Simulation summary

| Formula | Space group | System | Functional | Remark | Result |
|---|---|---|---|---|---|
| H interstitial near the amorphous Y₂O₃/amorphous SiO₂ interface | - | z = 3.7 Å into a-Y₂O₃ (z = 0 at interface 1), nearest bonded atoms 1 O at q = +1 and 3 Y at q = -1, εF = ε_VBM of a-Y₂O₃, μ set by molecular H₂ | DFT (r2SCAN) | one site in one model; includes a wider rearrangement of the stack; its depth differs with its charge; not checked against measurements | E_f (q = -1) 2.57 eV |
| polar orthorhombic (Pca21) HfO2 with La on 6.25% of the cation sites and V on 6.25% of the cation sites | - | stress-free, one quasi-random Hf28La2V2O64 cell | DFT (r2SCAN) | linear only in small fields | mean static relative permittivity at constant strain 31.6; εaa(0) at fixed strain, a being the long axis 30.8; constant-strain static dielectric constant, b-axis component 29.4; ε33^S (static, polar axis c) 34.5 |
| tetragonal HfO₄Si | I4₁/amd, #141 | interstitial H atom adjacent to F on the O site (Hᵢ–F_O), charge -1, spin 1/2, about C1 symmetry, nucleus: O with 1 Si at 1.61 Å and 2 Hf at 2.20 Å, 2.2 Å from the atom with the most spin | r²SCAN on HSE06 geometries | this charge is never the stable one; in a test radical the isotropic part was over 25% off the all-electron value | a_iso(¹⁷O) -3.22 MHz; anisotropic ¹⁷O hyperfine coupling constant b (A∥ = a + 2b) -1.58 MHz |
| amorphous ternary oxide containing indium and gallium in a mole ratio of 2 to 1 | - | Ga atom (bonded to 6 O; 3.94 Å from the defect) at an O vacancy (charge 0; the missing O was bonded to 2 In and 2 Ga; nearest metals In at 1.7 Å, Ga at 1.7 Å, In at 2.1 Å, Ga at 2.9 Å and Ga at 3.6 Å) | DFT (r2SCAN) | not checked against measurements; a learned potential made the glass; includes a lasting rearrangement of the glass; with the core hole its sign may differ | ΔEB(Ga 1s, initial state) with respect to the pristine-film Ga average 0.04 eV; initial-state chemical shift of the Ga 1s XPS binding energy from the same atom's defect-free value -0.07 eV |
| hexagonal C₂SiTi₃ | P6₃/mmc, #194 | vacancy-assisted Pt migration, replacing silicon, with a silicon-site vacancy as its partner | RPBE on r²SCAN geometries | not checked against measurements; activation energies built on it missed their lab check | Em in the (001) plane 0.64 eV; maximum saddle-point energy of the dopant-moving jumps, with the lowest dopant–vacancy pair as zero 0.14 eV |
| gas-phase reaction HfCpCl3 → HfCpCl2 + Cl | - | - | a collision-limit estimate on ωB97M-V//PBE0-D3(BJ) with Lindemann falloff | not checked against measurements | log10(k_max / s⁻¹) at 300 °C in 100 Pa N₂, with k_max an upper bound on the rate constant -28.1 |
| non-crystalline In–Ga–Zn oxide with [In]:[Ga]:[Zn] = 1:3:2 | - | Ga atom (bonded to 5 O at 1.85 to 2.33 Å), defect-free, melt-quenched sample 8 | DFT (r2SCAN) | such values missed their lab check; a learned potential made the glass | ⁷¹Ga quadrupolar coupling constant C_Q 10.5 MHz; quadrupole asymmetry parameter η 0.21 |
| gaseous GeMe3(iPr) | - | name: isopropyltrimethylgermane | binary-encounter-Bethe (BEB) theory on G0W0 levels//ωB97X-D3(BJ) | this method missed its lab check | peak electron-impact total ionization cross section (TICS) 22.7 Å² |
| hexagonal tantalum nitride (TaN) | P6̄2m, #189 | C trapped at a vacancy of Ta, lowest-energy Ta site, C with 1 N neighbours, host N atoms displaced from their ideal lattice positions | DFT (r2SCAN) | - | minimum C-N distance 1.35 Å; d(C–V_N) with the vacancy at the nearest ideal N site 0.24 Å; off-centre distance of C from the nearest Ta vacancy site 1.8 Å |
| TiN(111), with a full layer of NH in the places of the next N | - | reacted HCl (split into Cl (with no bond to the surface) and H (on N)), coverage 1.08 per nm² | r²SCAN on r²SCAN+rVV10 geometries | an idealized termination; other products may be lower | work function (WF) of the surface with the adsorbed species 4.61 eV |
| the gas-phase dissociative electron attachment e⁻ + CoCp(PF3) → CoCp + PF3⁻ | - | - | r²SCAN-D4//ωB97X-D3(BJ) | not checked against measurements | thermochemical onset at 0 K 2.48 eV |
| reaction N2H4* → 2 NH2* on Ru(10-15) precovered with 1.2 dmpd per nm² | - | 1.69 nm² cell, dmpd: 2,4-dimethylpentadienyl | optB88-vdW//rev-vdW-DF2 | not checked against measurements | reaction energy for separately adsorbed reactants and products -2.44 eV |
| bare CoSi2(111), ending in a Si-Co-Si trilayer | - | ordered monolayer of the amine C6H7N (R-NH2 → RNH2*, R = phenyl), 2-molecule cell, 3.28 molecules/nm² | rev-vdW-DF2 | not every molecule is bonded to the surface | average number of bonds to the surface 0.5 per molecule; d(N_mol–Si_surf) 2.02 Å |
| interstitial H in amorphous SnO2 | - | 156-atom sample no. 1 | HISS | a learned potential made the glass; the activation energy is too high, to judge by measurements on In-Ga-Zn oxides | percolation barrier for migration, referenced to the deepest site, charge +1 1.39 eV |
| reaction CuH* + H* → Cu* + H2* on Al/Cu-terminated η2-CuAl(001) (axes b < c < a) | - | - | RPBE//rev-vdW-DF2 | the saddle is only one stage's, and another may be higher; a lower minimum lies just before the saddle; DFT didn't follow the whole path | transition-state energy relative to the separately adsorbed reactants 0.89 eV |
| gaseous WCl5(OtBu)⁻ | - | doublet, anion of: (tert-butoxo)pentachlorotungsten | ωB97X-D3(BJ) | - | max. bond angle Cl-W-O 175 degrees |
| bare Ni(111) | - | reaction MoCl5 → MoCl4* + Cl* (dissociative adsorption), 0.83 nm² cell | rev-vdW-DF2//r²SCAN+rVV10 | not checked against measurements | adsorption energy of the reactant before it reacts (negative values mean binding) -3.74 eV; energy change on going from the separated reactants to the product -3.81 eV; E_rxn at the most stable site found (product vs. separated reactants) -4.08 eV |
| non-crystalline In–Ga–Zn oxide with [In]:[Ga]:[Zn] = 4:2:3 | - | In atom (neighbours O at 2.07, 2.16, 2.19, 2.25 and 2.32 Å; nearest metal Ga at 2.97 Å; 2.25 Å from the defect) at an O vacancy holding one H (charge 0; as H on metal; the missing O was bonded to 2 In and 2 Zn; nearest metals In at 1.9 Å, Zn at 2.2 Å, In at 2.3 Å, Zn at 2.3 Å and In at 3.3 Å) | DFT (r2SCAN) | not checked against measurements; a learned potential made the glass; this method's Ga and In couplings were 30 to 70% too small in two measured radicals; the isotropic part lacks core polarization; this form is never the stable one in HSE06 | isotropic hyperfine constant A_iso of ¹¹⁵In 1034 MHz; ¹¹⁵In HFCC (smallest-magnitude principal component) 996 MHz; middle eigenvalue of the In-115 hyperfine matrix (ordered by magnitude) 997 MHz; ¹¹⁵In HFCC (largest-magnitude principal component) 1109 MHz |
| hexagonal BN | - | Si on the B site adjacent to C on the B site (SiB–CB), at the measured lattice, charge +1, spin 1/2, about C1 symmetry, nucleus: Si with 3 N at 1.68 to 1.74 Å, part of the defect and with the most spin | hybrid DFT (HSE06) | the isotropic part lacks core polarization | weakest principal silicon-29 hyperfine coupling -852 MHz; ²⁹Si A-tensor principal component of second-largest magnitude -853 MHz; largest-magnitude principal value of the ²⁹Si hyperfine tensor -1038 MHz |
| an O vacancy with added N near the interface of amorphous HfO2 on amorphous InGaZn4O7 | - | 2.7 Å into the amorphous InGaZn4O7 from interface 1 | TASK | one site in one model; shallow levels aren't counted; the passivant doesn't stay bonded at the defect; includes a wider rearrangement of the stack; a more oxidized form may be more stable; its depth differs with its charge | most stable defect charge state with the Fermi energy at the amorphous InGaZn₄O₇ valence-band edge 5 e |
| non-crystalline In–Ga–Zn oxide with [In]:[Ga]:[Zn] = 2:2:1 | - | hydroxyl's O at interstitial H (charge -1; with two electrons trapped on metals) | HSE06 ΔSCF on r²SCAN geometries | a learned potential made the glass; some sites may ionize in a larger cell; some sites aren't minima in HSE06; some sites include a lasting rearrangement of the glass; most sites are probably less stable than at charge +1 | 1-sigma scatter of the oxygen 1s core-electron binding energy shift (ΔCEBE) across 33 sites 0.51 eV |
| amorphous ternary oxide containing indium and zinc in a mole ratio of 5 to 1 | - | In atom (bonded to 6 O; to 5 O without the defect; 3.37 Å from the defect) at interstitial H (charge +1; as a hydroxyl; nearest metals Zn at 2.5 Å, In at 2.6 Å, In at 2.7 Å, In at 2.9 Å and In at 3.1 Å) | DFT (r2SCAN) | not checked against measurements; a learned potential made the glass; without the cell's charged background, about 0.2 eV higher per unit of positive charge; with the core hole its sign may differ | ΔEB(In 1s, initial state) with respect to the pristine-film In average 0.11 eV; initial-state chemical shift of the In 1s XPS binding energy from the same atom's defect-free value -0.19 eV |
| initially bare hexagonal La2O3(0001), after adsorbing 7.5 HBr per nm² | - | 1.20 nm² cell | r²SCAN+rVV10 | a rebuilt layer, which a real surface needn't reach | ΔV_vac relative to the unmodified surface, referenced to the bulk-like potential in the slab interior 1.15 eV |
| amorphous In-Ga-Zn oxide (In:Ga:Zn = 3:2:1) | - | Ga atom (bonded to 5 O at 1.82 to 2.05 Å), defect-free, quenched sample 7 | HSE06 on r²SCAN geometries | such values missed their lab check; a learned potential made the glass | ⁷¹Ga quadrupolar coupling constant C_Q 11.3 MHz |
| amorphous Ga-Zn oxide (Ga:Zn = 2:1) | - | O atom (bonded to 2 Ga and 1 Zn; 2.88 Å from the defect) at an O vacancy with one H 3.4 Å away (charge +1; as H on metal; the missing O was bonded to 2 Ga and 1 Zn; the metals nearest to the vacant site are Ga at 1.7 Å, Ga at 2.0 Å, Zn at 2.1 Å, Ga at 3.3 Å and Zn at 3.4 Å) | DFT (r2SCAN) | such values missed their lab check; a learned potential made the glass | C_Q(¹⁷O) 4.72 MHz; quadrupole asymmetry parameter η 0.28 |
| alpha-Al₂O₃ | - | interstitial Mn atom (Mnᵢ), defect conc. 1E20/cm3, q = +3, 2 unpaired e⁻, excl. free-carrier scattering | r²SCAN + T-matrix and Boltzmann transport | this method missed its lab check on dopants that give free carriers; the defect's scattering is probably a little low; leaves out scattering by the defect's spin or reorientation | mean phonon scattering rate at 2 THz due solely to defect-induced IFC changes 2.1 ns⁻¹; mean phonon scattering rate at 3 THz due solely to defect-induced IFC changes 11 ns⁻¹; mean phonon scattering rate at 4 THz due solely to defect-induced IFC changes 36 ns⁻¹; mean phonon scattering rate at 6 THz due solely to defect-induced IFC changes 210 ns⁻¹; mean phonon scattering rate at 8 THz due solely to defect-induced IFC changes 230 ns⁻¹; mean phonon scattering rate at 12 THz due solely to defect-induced IFC changes 240 ns⁻¹ |
| bare monoclinic HfO2(001) | - | surface Hf atom (bonded to 4 O and 2 H, and to Si of the adsorbate; 0.8 Å below the adsorbate-free surface's top heavy atom) beside intact adsorbed Si2H6, coverage 0.95 per nm² | HSE06 ΔSCF on r²SCAN+rVV10 geometries | its lab check passed, but had no case like this; the surface is metastable, as it has a lower form; at best metastable, as a reacted form is lower; a bond of the surface opens; less sure for a transition metal in a compound | Hf 4f7/2 CLS relative to the substrate component -0.19 eV |
| wurtzite AlN | P63mc | Ir on Al's site, net spin 3 μB at charge -1 and 2 μB at charge -2 | HISS | the carrier changes its orbital on the way; from an extrapolated curve; such barriers missed their lab check, and real ones can be far lower | electron capture barrier Eb (classical, CCD, initial charge state q = -1) 0.08 eV |
| amorphous In-Ga-Zn oxide (In:Ga:Zn = 10:1:1) | - | O atom (bonded to 3 In and 1 Ga; 3.77 Å from the defect) at interstitial H (charge +1; as a hydroxyl; nearest metals Zn at 2.5 Å, In at 2.7 Å, In at 2.8 Å, In at 2.8 Å and In at 3.4 Å) | LAK on r²SCAN geometries | such values missed their lab check; a learned potential made the glass | C_Q(¹⁷O) 3.12 MHz |
| the aqueous cleavage of the Ge-Si bond of Ge(OH)3-SiH3 (a cluster model of SiGe) by OH⁻ with N(CH3)4⁺ | - | 3 further explicit waters, etchant at 1 mol/L, its parts already together, associative path | ωB97M-V/SMD//B3LYP-D4 | this method missed its lab check; ωB97M-V's barriers for Ge and SiGe are far above those from measured etch rates | ΔE‡_elec(gas) contribution to ΔG‡ (25 °C) 91.1 kJ mol⁻¹; implicit solvation contribution to the free energy barrier at 25 °C -6.0 kJ mol⁻¹; zero-point energy contribution to the Gibbs free energy of activation at 25 °C -10.8 kJ mol⁻¹; ΔH_therm contribution to ΔG‡(25 °C) -4.4 kJ mol⁻¹; −TΔ‡S (25 °C) 11.1 kJ mol⁻¹ |
| amorphous ternary oxide containing gallium and zinc in a mole ratio of 5 to 1 | - | O atom (bonded to 2 Ga and 1 Zn; 2.67 Å from the defect) at interstitial H (charge -1; as a hydroxyl; nearest metals Ga at 2.5 Å, Zn at 2.6 Å, Ga at 2.7 Å, Zn at 2.8 Å and Ga at 3.0 Å) | HSE06 on r²SCAN geometries | such values missed their lab check; a learned potential made the glass; metals trap two of the electrons | C_Q(¹⁷O) 5.02 MHz |
| 3C-SiC | F-43m | Zn on Si's site, net spin 3 μB at charge +1 and 2 μB at charge 0 | HISS | such values missed their lab check | vertical photoluminescence energy for electron capture at charge +1 1.79 eV; vertical electron photoionization energy of the defect in charge state 0 2.61 eV; vertical emission energy for radiative hole capture at charge state 0 0.14 eV; Franck-Condon photoionization energy for hole release from charge +1 0.96 eV |